[DD-PBE0 on HSE06 geometries] HfZrO4 (Pc), Mg on Hf's site next to N on O's site, polar orthorhombic phase, Hf and Zr in alternate (001) planes, charge +2, spin 1/2, on the O site with 2 Hf and 1 Zr at a mean 2.11 Å, about C1 symmetry, nucleus: O with 1 N at 1.34 Å, 1 Mg at 2.09 Å, 1 Zr at 2.39 Å and 1 Hf at 2.89 Å, 1.34 Å from the atom with the most spin: isotropic hyperfine interaction with the oxygen-17 nucleus = -20.0 MHz, ¹⁷O anisotropic HFCC A_aniso (A∥ = A_iso + 2A_aniso) = -36.6 MHz, ¹⁷O CQ = -12.2 MHz, Voronoi spin population of the atom = 0.199 electrons
[DD-PBE0 on HSE06 geometries] monoclinic HfO2, Sr–N defect pair (Sr_{Hf}–N_{O}), charge +2, spin 1/2, on the O site with 3 Hf at a mean 2.08 Å, about C1 symmetry, nucleus: O with 4 Hf at 2.09 to 2.28 Å, 2.43 Å from the atom with the most spin: isotropic hyperfine interaction with the oxygen-17 nucleus = -11.5 MHz, ¹⁷O anisotropic HFCC A_aniso (A∥ = A_iso + 2A_aniso) = -3.37 MHz, ¹⁷O CQ = -1.00 MHz, Voronoi spin population of the atom = 0.018 electrons
[hybrid DFT (HSE06)] rutile TiO2, Ru on the Ti site (Ru_{Ti}), charge +1, spin 3/2, about D2h symmetry, nucleus: O with 3 Ti at 1.95 to 1.97 Å, 3.55 Å from the atom with the most spin, mean of 4 alike: isotropic hyperfine interaction with the oxygen-17 nucleus = -0.30 MHz, ¹⁷O anisotropic HFCC A_aniso (A∥ = A_iso + 2A_aniso) = 0.24 MHz, ¹⁷O CQ = 1.73 MHz, ηQ = 0.82, Voronoi spin population of the atom = 0.005 electrons, p-projected spin magnetization within the atom's PAW sphere = 0.004 electrons
[r2SCAN on HSE06 geometries] m-ZrO2, Rh on the Zr site (Rh_{Zr}), charge 0, spin 1/2, about C1 symmetry, nucleus: O with 1 Rh at 1.96 Å and 2 Zr at 2.07 to 2.10 Å, 1.96 Å from the atom with the most spin (remark: in a test radical the isotropic part was over 25% off the all-electron value): isotropic hyperfine interaction with the oxygen-17 nucleus = 0.75 MHz, ¹⁷O anisotropic HFCC A_aniso (A∥ = A_iso + 2A_aniso) = 2.09 MHz
[DD-PBE0 on HSE06 geometries] zircon-type HfSiO4, vacancy–La defect pair (V_{O}–La_{Hf}), charge 0, spin 1/2, about Cs symmetry, nucleus: O with 1 Si at 1.62 Å and 2 Hf at 2.13 to 2.29 Å, 1.62 Å from the atom with the most spin, mean of 2 alike (remark: this charge is never the stable one): isotropic hyperfine interaction with the oxygen-17 nucleus = -33.0 MHz, ¹⁷O anisotropic HFCC A_aniso (A∥ = A_iso + 2A_aniso) = -10.1 MHz, ¹⁷O CQ = -3.04 MHz, Voronoi spin population of the atom = 0.059 electrons
[r2SCAN on HSE06 geometries] alpha-Al2O3 (R-3c), Zn–Ga defect pair (Zn_{Al}–Ga_{Al}), charge 0, spin 1/2, about C1 symmetry, nucleus: O with 2 Al at 1.81 to 1.89 Å, 1 Zn at 1.91 Å and 1 Ga at 2.01 Å, 4.1 Å from the atom with the most spin (remark: HSE06, which gave the structure, may spread the hole too far; in a test radical the isotropic part was over 25% off the all-electron value): isotropic hyperfine interaction with the oxygen-17 nucleus = -17.3 MHz, ¹⁷O anisotropic HFCC A_aniso (A∥ = A_iso + 2A_aniso) = -15.0 MHz
[hybrid DFT (HSE06)] C-type Y2O3, Ge–F defect pair (Ge_{Y}–F_{O}), charge -1, spin 1/2, on the Y site with 6 O at a mean 2.28 Å, about C1 symmetry, nucleus: O with 1 Ge at 1.92 Å and 3 Y at 2.26 to 2.42 Å, 1.92 Å from the atom with the most spin: isotropic hyperfine interaction with the oxygen-17 nucleus = -4.34 MHz, ¹⁷O anisotropic HFCC A_aniso (A∥ = A_iso + 2A_aniso) = -6.93 MHz, ¹⁷O CQ = -3.13 MHz, ηQ = 0.20, Voronoi spin population of the atom = 0.050 electrons, atomic s spin population ρs (PAW sphere) = 0.001 electrons
[DD-PBE0 on HSE06 geometries] α-quartz SiO2, S–Mg defect pair (S_{O}–Mg_{Si}), charge +1, spin 1/2, about C1 symmetry, nucleus: O with 1 Si at 1.59 Å and 1 Mg at 1.86 Å, 2.53 Å from the atom with the most spin (remark: this charge is never the stable one): isotropic hyperfine interaction with the oxygen-17 nucleus = -50.5 MHz, ¹⁷O anisotropic HFCC A_aniso (A∥ = A_iso + 2A_aniso) = -17.3 MHz, ¹⁷O CQ = 2.41 MHz, Voronoi spin population of the atom = 0.102 electrons
[r2SCAN on HSE06 geometries] beta-Ga2O3, Te on the O site (Te_{O}), charge +1, spin 1/2, on the O site with 3 Ga at a mean 1.91 Å, about Cs symmetry, nucleus: O with 4 Ga at 1.87 to 2.14 Å, 3.09 Å from the atom with the most spin (remark: this charge is never the stable one; in a test radical the isotropic part was over 25% off the all-electron value): isotropic hyperfine interaction with the oxygen-17 nucleus = -14.5 MHz, ¹⁷O anisotropic HFCC A_aniso (A∥ = A_iso + 2A_aniso) = -3.86 MHz
[DD-PBE0 on HSE06 geometries] wurtzite AlN (P63mc), O on N's site next to Ti on Al's site, charge 0, spin 1, about Cs symmetry, nucleus: O with 3 Al at 1.86 to 1.89 Å and 1 Ti at 2.16 Å, part of the defect, 2.16 Å from the atom with the most spin: isotropic hyperfine interaction with the oxygen-17 nucleus = 0.67 MHz, ¹⁷O anisotropic HFCC A_aniso (A∥ = A_iso + 2A_aniso) = 1.71 MHz, ¹⁷O CQ = 1.76 MHz, Voronoi spin population of the atom = 0.075 electrons
[hybrid DFT (HSE06)] c-In2O3, Zn–Al defect pair (Zn_{In}–Al_{In}), charge 0, spin 1/2, on the In site with 6 O at a mean 2.18 Å and the In site with 6 O at a mean 2.19 Å, about C1 symmetry, nucleus: O with 1 Al at 1.99 Å and 2 In at 2.24 to 2.35 Å, with the most spin (remark: a lower, rearranged state exists): isotropic hyperfine interaction with the oxygen-17 nucleus = -49.1 MHz, ¹⁷O anisotropic HFCC A_aniso (A∥ = A_iso + 2A_aniso) = -121 MHz, ¹⁷O CQ = -13.0 MHz, ηQ = 0.13, Voronoi spin population of the atom = 0.809 electrons, atomic s spin population ρs (PAW sphere) = 0.012 electrons
[PBEsol on HSE06 geometries] tetragonal GeO2, oxygen divacancy (V_{O}–V_{O}), charge +1, spin 1/2, about C2h symmetry, nucleus: O with 3 Ge at 1.85 to 1.95 Å, 3.14 Å from the atom with the most spin, mean of 4 alike: isotropic hyperfine interaction with the oxygen-17 nucleus = -12.7 MHz, ¹⁷O anisotropic HFCC A_aniso (A∥ = A_iso + 2A_aniso) = -1.83 MHz, ¹⁷O CQ = 7.08 MHz, Voronoi spin population of the atom = 0.016 electrons